First-principles data

| Compound | System | Method | Remark | Anharmonic vibrational frequency in the Morse approximation [cm^-1] |
|---|---|---|---|---|
| low-cristobalite SiO2(101) (single-silanol coverage: 4.9 nm⁻²) | band of the O-H stretch of weakly hydrogen-bonded OH bonded to Si (4 modes per cell) at the reacting site before the step O-H* + MoOCl4 → O-MoOCl3* + HCl, 1.6 nm² cell | r2SCAN+rVV10 | such values missed their lab check in r2SCAN+rVV10; rough for a hydrogen-bonded group | 3498 |
| β-phase Si3N4 (0001) surface with areal densities of 6.0 NH2/nm² and 6.0 NH/nm² | band of the N-H stretch of hydrogen-bonded NH bonded to two Si (the lower in wavenumber of 2 such; one mode per cell) at the reacting site after the step N-H* + SiH2I2 → N-SiH2I* + HI, 1.5 nm² cell | r2SCAN+rVV10 | such values missed their lab check in r2SCAN+rVV10; the product may have lower forms; rough for a hydrogen-bonded group | 3017 |
| hydroxylated monoclinic HfO2(-111), with 2.3 terminal OH and 2.3 bridging OH per nm² | band of the O-H stretch of weakly hydrogen-bonded OH bonded to Hf (one mode per cell) at the reacting site after the step Mo(CO)6 → Mo(CO)5* + CO, 1.3 nm² cell | r2SCAN+rVV10 | such values missed their lab check in r2SCAN+rVV10; the product may have lower forms; rough for a hydrogen-bonded group | 3611 |
| hydroxylated alpha-Al2O3 (0001) carrying 15.3 × 10¹⁴ bridging OH/cm² | band of the O-H stretch of hydrogen-bonded OH bonded to two Al (2 modes per cell) at the reacting site before the step O-H* + Hf(MeCp)2Me(OMe) → O-Hf(MeCp)2(OMe)* + CH4, 1.4 nm² cell | r2SCAN+rVV10 | such values missed their lab check in r2SCAN+rVV10; rough for a hydrogen-bonded group | 3374 |
| AlN(10-10) passivated with one NH2 group on every outermost Al and one H atom on every outermost N | band of the symmetric N-H stretch of hydrogen-bonded NH2 bonded to Al (one mode per cell) at the reacting site after the step N-H* + Hf(NMe2)4 → N-Hf(NMe2)3* + HNMe2, 0.9 nm² cell | r2SCAN+rVV10 | noisy force constants; the product may have lower forms; rough for a hydrogen-bonded group | 3267 |
| GaN(0001) with three OH and one H2O per four surface Ga atoms (one adsorbate on each) | band of the O-H stretch of hydrogen-bonded OH2 bonded to Ga (the 4th highest in wavenumber of 5 such; 2 modes per cell), 1.0 nm² cell | r2SCAN+rVV10 | the slab has an unscreened polarization field; rough for a hydrogen-bonded group | 2435 |